First-principles data

| crystal | space group | theory | result |
|---|---|---|---|
| monoclinic Tl2InCrBr6 | No. 14 | r2SCAN+U+rVV10 | formation energy -0.91 eV/atom |
| Nb5S2 | C2/c | r²SCAN | colour parameter L* 80; redness (a*) 0.00; colour coordinate b* 1; CIELAB chroma 1 |